Crystal & System & Method & Remark & ΔEB(Ru 3d5/2) relative to Ru bound to 4 O in RuO4(g) [eV] & Ru 3d5/2 BE shift due to final-state effects, referenced to Ru with 4 bonded O neighbors in RuO4 vapor [eV] \\
\hline
Si0.5Ge0.5(100) with OH and H coadsorbed at the Si and Ge sites, respectively, of every dimer, on alternate sides of the row & Ru atom (in O3Ru; bonded to 3 O, and to Ge of the surface) of reacted RuO4 (split into O2Ru (on Ge and Si), O (on Si) and O (on Ge and Si)), θ = 0.82 nm⁻² & r2SCAN ΔSCF on r2SCAN+rVV10 geometries & not checked against measurements; one random arrangement of the alloy; other products may be lower; less sure, as electrons probably drifted into a level that the hole pulls down; less sure for a transition metal in a compound & -9.81 & -3.33 \\